Computed values

Al2PAs (P-4m2) was studied in PET-MAD-S 1.6 (machine-learned potential), where its lowest zone-centre optic mode frequency (negative when imaginary) equals 127.6 1/cm. Within PET-OMat-S (machine-learned potential), potassium gadolinium oxide (KGdO2) (R-3m) is found to have a lowest zone-centre optic mode frequency (negative when imaginary) of 90.72 1/cm. caesium iodide (Fm-3m) (+1.5% biaxial strain in the (001) plane) was studied in PET-MAD-S 1.6 (machine-learned potential), where its lowest zone-centre optic mode frequency (negative when imaginary) equals 55.37 1/cm. Within DFT (PBE), Zn2STe (P-4m2) (-2.25% biaxial strain in the (110) plane, other dimensions held) is found to have a lowest zone-centre optic mode frequency (negative when imaginary) of 66.63 1/cm. Within DFT (PBE), MgHfAgTl intermetallic (F-43m) is found to have a lowest zone-centre optic mode frequency (negative when imaginary) of 87.19 1/cm. Within PET-OMat-S (machine-learned potential), Cd6S4SeTe (P3m1) is found to have a lowest zone-centre optic mode frequency (negative when imaginary) of 21.53 1/cm. Within BLYP, Pb2ZrTiO6 (Pmm2) (remark: doubtful: it relaxed to a cell whose proportions differ from the given one's by over 8%) is found to have a lowest zone-centre optic mode frequency (negative when imaginary) of 49.93 1/cm. Within PBE+D4, AlBNAs (P-6m2) is found to have a lowest zone-centre optic mode frequency (negative when imaginary) of -123.3 1/cm. Within DFT (PBEsol), gallium aluminum phosphide (Ga3AlP4) (Amm2) (-0.75% biaxial strain in the (001) plane) is found to have a lowest zone-centre optic mode frequency (negative when imaginary) of 72.30 1/cm, a direction-averaged optical dielectric constant of 10.00 and a long-wavelength refractive index n∞ averaged over polarisation directions of 3.163. Within DFT (PBE), BaTiTe2H2 (Pmm2) is found to have a lowest zone-centre optic mode frequency (negative when imaginary) of 48.45 1/cm. Within PET-OMat-S (machine-learned potential), scandium orthotantalate (C2/c) (on the lattice of YTaO4) is found to have a lowest zone-centre optic mode frequency (negative when imaginary) of 59.58 1/cm. Cd2SeTe (R3m) (+2% biaxial strain in the (0001) plane, other dimensions held) was studied in DFT (PBE), where its lowest zone-centre optic mode frequency (negative when imaginary) equals 33.36 1/cm. Within PET-MAD-S 1.6 (machine-learned potential), indium aluminum nitride (In5Al2N7) (R-3m) is found to have a lowest zone-centre optic mode frequency (negative when imaginary) of 60.93 1/cm. WMoS2Te2 (P-6m2) (+1% uniaxial strain along [0001]) was studied in PBE+D3(BJ), where its lowest zone-centre optic mode frequency (negative when imaginary) equals 32.65 1/cm. Within MACE-MPA-0 (machine-learned potential), tungsten molybdenum nitride (WMoN2) (P6_3/mmc) is found to have a lowest zone-centre optic mode frequency (negative when imaginary) of 86.11 1/cm. gamma-CuBr (F-43m) (-1% biaxial strain in the (111) plane) was studied in DFT (PBEsol), where its lowest zone-centre optic mode frequency (negative when imaginary) equals 150.2 1/cm. Within MACE-MPA-0 (machine-learned potential), Hf2VTiO8 (C222) is found to have a lowest zone-centre optic mode frequency (negative when imaginary) of -163.6 1/cm. Within vdW-DF, RhIr3O8 (Cmmm) is found to have a lowest zone-centre optic mode frequency (negative when imaginary) of 153.3 1/cm. PtPd3GeSi3 (Pm) was studied in PET-OMat-S (machine-learned potential), where its lowest zone-centre optic mode frequency (negative when imaginary) equals 68.44 1/cm. InGaSSe (P-3m1) was studied in PET-MAD-S 1.6+D3(BJ) (machine-learned potential), where its lowest zone-centre optic mode frequency (negative when imaginary) equals 20.77 1/cm. Within WC, ScHfSi (P63/mmc) is found to have a lowest zone-centre optic mode frequency (negative when imaginary) of 102.3 1/cm. LiCrTiO4 (Imma) was studied in MACE-MPA-0 (machine-learned potential), where its lowest zone-centre optic mode frequency (negative when imaginary) equals -93.20 1/cm. Within SevenNet-l3i5 (machine-learned potential), Sn3Ge3N8 (P-6) is found to have a lowest zone-centre optic mode frequency (negative when imaginary) of -40.51 1/cm. tantalum hafnium tungsten carbide (TaHfWC3) (Imm2) was studied in MACE-MPA-0 (machine-learned potential), where its lowest zone-centre optic mode frequency (negative when imaginary) equals 56.40 1/cm.